Computed values

| Crystal | Space group | Theory | DOS within ~0.4 eV of EF [states/eV per atom] |
|---|---|---|---|
| monoclinic SrCaAu2Sb2 | Cm, no. 8 | DFT-LDA | 0.305 |